Relaxed structures from a DFT study of Ga on Al's site next to Si on Al's site in Al2O3 (R-3c)

They can include metastable forms, forms that only their symmetry keeps from distorting, and reference structures, such as a clean host or a free molecule. Many lattices were held, and may come from another functional. Learned potentials proposed many of the starting structures, and made any amorphous part.

A supercell with the defect (30 Al, 1 Ga, 48 O and 1 Si atoms, charge +1), relaxed in r2SCAN:
80
Lattice="4.7596 8.2438 0 9.5191 0 0 4.7596 -2.7479 -8.6642" pbc="T T T"
Si 14.272 0.002 -8.479
Al 9.525 0.011 -8.428
Al 11.891 4.117 -8.427
Al 16.662 4.117 -8.428
O 5.58 -1.311 -7.665
O 10.466 -1.36 -7.578
O 7.864 -0.09 -7.611
O 12.721 -0.084 -7.637
O 14.976 1.391 -7.639
O 10.258 1.49 -7.583
O 8.057 2.744 -7.586
O 12.83 2.749 -7.581
O 10.241 4.019 -7.585
O 15.009 3.981 -7.578
O 12.633 5.607 -7.603
O 17.375 5.617 -7.586
Al 7.138 1.376 -6.745
Al 11.906 1.384 -6.739
Al 9.496 5.495 -6.746
Al 14.293 5.49 -6.742
Al 9.518 2.747 -6.258
Ga 7.164 -1.365 -6.177
Al 11.898 -1.397 -6.239
Al 14.256 2.764 -6.238
O 4.03 -1.485 -5.421
O 8.873 -1.484 -5.395
O 11.195 0.113 -5.436
O 6.377 0.164 -5.404
O 8.595 1.368 -5.416
O 13.356 1.383 -5.416
O 6.399 2.631 -5.44
O 11.169 2.632 -5.412
O 8.778 4.228 -5.417
O 13.539 4.247 -5.415
O 10.934 5.456 -5.42
O 15.745 5.479 -5.415
Al 4.74 0.005 -4.561
Al 9.545 0.017 -4.566
Al 7.135 4.11 -4.579
Al 11.895 4.114 -4.565
Al 7.132 1.374 -4.087
Al 11.907 1.378 -4.094
Al 9.505 5.495 -4.088
Al 14.288 5.496 -4.077
O 3.3 0.001 -3.251
O 5.68 4.114 -3.25
O 12.62 5.392 -3.257
O 10.248 6.985 -3.258
O 8.068 0.011 -3.239
O 5.482 1.268 -3.243
O 10.255 1.262 -3.249
O 7.862 2.858 -3.249
O 12.61 2.864 -3.232
O 10.434 4.124 -3.241
O 7.871 5.371 -3.23
O 15.019 6.987 -3.241
Al 9.516 2.746 -2.457
Al 4.751 2.748 -2.403
Al 7.146 6.869 -2.403
Al 11.897 6.876 -2.409
Al 4.759 0.004 -1.928
Al 9.532 -0.01 -1.923
Al 7.124 4.118 -1.928
Al 11.896 4.136 -1.924
O 1.654 -0.107 -1.079
O 6.409 -0.115 -1.083
O 4.031 1.491 -1.083
O 8.806 1.524 -1.057
O 6.221 2.748 -1.078
O 4.029 4.013 -1.088
O 6.415 5.605 -1.079
O 11.164 5.607 -1.081
O 8.598 6.867 -1.088
O 13.355 6.876 -1.081
O 10.926 2.752 -1.048
O 8.806 3.968 -1.044
Al 2.395 1.37 -0.23
Al 7.122 1.364 -0.243
Al 4.759 5.498 -0.242
Al 9.516 5.514 -0.241

A supercell with the defect (30 Al, 1 Ga, 48 O and 1 Si atoms, charge +1), relaxed in HSE06:
80
Lattice="4.7596 8.2438 0 9.5191 0 0 4.7596 -2.7479 -8.6642" pbc="T T T"
Si 14.272 0.001 -8.484
Al 9.524 0.011 -8.426
Al 11.892 4.118 -8.425
Al 16.662 4.117 -8.426
O 5.579 -1.308 -7.667
O 10.466 -1.36 -7.578
O 7.864 -0.092 -7.608
O 12.724 -0.084 -7.64
O 14.973 1.387 -7.641
O 10.258 1.49 -7.583
O 8.057 2.744 -7.586
O 12.83 2.75 -7.581
O 10.24 4.02 -7.585
O 15.009 3.98 -7.578
O 12.632 5.608 -7.601
O 17.374 5.617 -7.585
Al 7.137 1.375 -6.748
Al 11.907 1.383 -6.741
Al 9.496 5.497 -6.748
Al 14.293 5.49 -6.743
Al 9.518 2.748 -6.257
Ga 7.166 -1.366 -6.172
Al 11.898 -1.397 -6.237
Al 14.255 2.764 -6.236
O 4.029 -1.485 -5.421
O 8.87 -1.484 -5.395
O 11.196 0.113 -5.436
O 6.38 0.16 -5.404
O 8.595 1.368 -5.416
O 13.356 1.384 -5.415
O 6.399 2.629 -5.441
O 11.17 2.632 -5.412
O 8.778 4.229 -5.417
O 13.539 4.248 -5.414
O 10.936 5.46 -5.421
O 15.744 5.479 -5.415
Al 4.741 0.005 -4.562
Al 9.545 0.017 -4.567
Al 7.135 4.109 -4.581
Al 11.894 4.114 -4.567
Al 7.132 1.373 -4.087
Al 11.908 1.379 -4.093
Al 9.504 5.496 -4.088
Al 14.288 5.496 -4.076
O 3.301 0.001 -3.251
O 5.68 4.114 -3.251
O 12.62 5.392 -3.257
O 10.248 6.985 -3.258
O 8.069 0.011 -3.239
O 5.482 1.267 -3.243
O 10.255 1.262 -3.249
O 7.861 2.858 -3.249
O 12.609 2.864 -3.232
O 10.435 4.125 -3.241
O 7.871 5.37 -3.23
O 15.019 6.988 -3.241
Al 9.516 2.746 -2.46
Al 4.751 2.748 -2.405
Al 7.146 6.869 -2.404
Al 11.897 6.877 -2.41
Al 4.759 0.004 -1.926
Al 9.533 -0.01 -1.922
Al 7.124 4.117 -1.927
Al 11.896 4.137 -1.922
O 1.655 -0.107 -1.078
O 6.41 -0.115 -1.082
O 4.03 1.491 -1.082
O 8.808 1.527 -1.056
O 6.221 2.748 -1.078
O 4.028 4.013 -1.088
O 6.416 5.605 -1.078
O 11.164 5.607 -1.081
O 8.598 6.867 -1.087
O 13.355 6.877 -1.081
O 10.923 2.752 -1.046
O 8.807 3.965 -1.042
Al 2.393 1.37 -0.23
Al 7.123 1.365 -0.243
Al 4.759 5.498 -0.243
Al 9.516 5.512 -0.242

A supercell with the defect (30 Al, 1 Ga, 48 O and 1 Si atoms, charge +1), relaxed in PBEsol:
80
Lattice="4.7596 8.2438 0 9.5191 0 0 4.7596 -2.7479 -8.6642" pbc="T T T"
Si 14.271 0.002 -8.481
Al 9.524 0.01 -8.425
Al 11.891 4.117 -8.424
Al 16.662 4.118 -8.425
O 5.583 -1.313 -7.665
O 10.466 -1.359 -7.578
O 7.862 -0.092 -7.61
O 12.718 -0.086 -7.635
O 14.974 1.394 -7.636
O 10.257 1.491 -7.583
O 8.058 2.744 -7.586
O 12.83 2.749 -7.582
O 10.24 4.018 -7.585
O 15.009 3.98 -7.577
O 12.632 5.609 -7.602
O 17.374 5.619 -7.586
Al 7.137 1.375 -6.748
Al 11.906 1.383 -6.741
Al 9.499 5.497 -6.749
Al 14.292 5.491 -6.744
Al 9.517 2.748 -6.256
Ga 7.165 -1.366 -6.169
Al 11.899 -1.395 -6.238
Al 14.257 2.762 -6.237
O 4.032 -1.486 -5.421
O 8.872 -1.485 -5.397
O 11.195 0.114 -5.435
O 6.379 0.162 -5.407
O 8.593 1.368 -5.416
O 13.355 1.383 -5.415
O 6.401 2.628 -5.439
O 11.17 2.631 -5.412
O 8.78 4.231 -5.417
O 13.541 4.248 -5.415
O 10.935 5.458 -5.423
O 15.743 5.48 -5.414
Al 4.74 0.005 -4.563
Al 9.544 0.018 -4.568
Al 7.135 4.11 -4.582
Al 11.896 4.114 -4.568
Al 7.132 1.374 -4.086
Al 11.908 1.378 -4.092
Al 9.504 5.496 -4.087
Al 14.289 5.495 -4.075
O 3.301 0.001 -3.251
O 5.681 4.113 -3.251
O 12.62 5.391 -3.258
O 10.247 6.986 -3.259
O 8.07 0.012 -3.24
O 5.482 1.266 -3.244
O 10.255 1.261 -3.248
O 7.86 2.86 -3.249
O 12.608 2.865 -3.232
O 10.437 4.126 -3.242
O 7.871 5.369 -3.23
O 15.017 6.989 -3.242
Al 9.516 2.747 -2.461
Al 4.752 2.747 -2.406
Al 7.145 6.869 -2.405
Al 11.897 6.876 -2.411
Al 4.758 0.004 -1.925
Al 9.532 -0.009 -1.92
Al 7.124 4.118 -1.926
Al 11.897 4.136 -1.921
O 1.655 -0.108 -1.078
O 6.41 -0.117 -1.083
O 4.031 1.492 -1.082
O 8.806 1.525 -1.058
O 6.22 2.747 -1.078
O 4.029 4.012 -1.088
O 6.416 5.606 -1.079
O 11.165 5.608 -1.081
O 8.597 6.868 -1.087
O 13.354 6.876 -1.081
O 10.925 2.753 -1.048
O 8.806 3.967 -1.044
Al 2.394 1.37 -0.228
Al 7.122 1.364 -0.245
Al 4.759 5.498 -0.244
Al 9.516 5.514 -0.243

A supercell with the defect (30 Al, 1 Ga, 48 O and 1 Si atoms, charge +1), relaxed in RPBE:
80
Lattice="4.7596 8.2438 0 9.5191 0 0 4.7596 -2.7479 -8.6642" pbc="T T T"
Si 14.271 0.002 -8.481
Al 9.525 0.01 -8.426
Al 11.892 4.116 -8.425
Al 16.662 4.117 -8.426
O 5.578 -1.315 -7.665
O 10.462 -1.359 -7.578
O 7.864 -0.084 -7.614
O 12.719 -0.083 -7.634
O 14.976 1.392 -7.636
O 10.259 1.488 -7.583
O 8.054 2.745 -7.587
O 12.826 2.75 -7.581
O 10.242 4.021 -7.586
O 15.011 3.983 -7.578
O 12.638 5.603 -7.605
O 17.375 5.614 -7.586
Al 7.137 1.377 -6.748
Al 11.906 1.383 -6.741
Al 9.497 5.495 -6.749
Al 14.294 5.49 -6.745
Al 9.517 2.747 -6.256
Ga 7.165 -1.366 -6.165
Al 11.899 -1.395 -6.238
Al 14.256 2.763 -6.237
O 4.03 -1.482 -5.421
O 8.878 -1.481 -5.396
O 11.194 0.111 -5.435
O 6.372 0.166 -5.405
O 8.597 1.368 -5.416
O 13.358 1.384 -5.415
O 6.398 2.634 -5.44
O 11.167 2.634 -5.411
O 8.776 4.226 -5.417
O 13.538 4.246 -5.415
O 10.935 5.45 -5.422
O 15.749 5.479 -5.415
Al 4.738 0.005 -4.561
Al 9.546 0.019 -4.567
Al 7.135 4.11 -4.582
Al 11.896 4.112 -4.567
Al 7.132 1.375 -4.086
Al 11.908 1.378 -4.092
Al 9.504 5.495 -4.086
Al 14.29 5.496 -4.075
O 3.297 0.001 -3.251
O 5.677 4.114 -3.251
O 12.622 5.395 -3.259
O 10.25 6.982 -3.26
O 8.066 0.011 -3.241
O 5.483 1.27 -3.242
O 10.257 1.264 -3.248
O 7.862 2.856 -3.249
O 12.611 2.861 -3.231
O 10.432 4.125 -3.24
O 7.873 5.373 -3.23
O 15.021 6.985 -3.241
Al 9.516 2.747 -2.46
Al 4.751 2.748 -2.405
Al 7.145 6.869 -2.404
Al 11.897 6.876 -2.411
Al 4.758 0.004 -1.925
Al 9.532 -0.01 -1.92
Al 7.124 4.118 -1.926
Al 11.896 4.136 -1.921
O 1.654 -0.104 -1.078
O 6.408 -0.114 -1.083
O 4.029 1.489 -1.083
O 8.803 1.521 -1.06
O 6.224 2.748 -1.078
O 4.028 4.016 -1.089
O 6.414 5.602 -1.079
O 11.163 5.604 -1.081
O 8.602 6.867 -1.088
O 13.358 6.876 -1.082
O 10.93 2.752 -1.049
O 8.804 3.971 -1.045
Al 2.395 1.37 -0.228
Al 7.121 1.363 -0.245
Al 4.759 5.498 -0.244
Al 9.516 5.514 -0.243
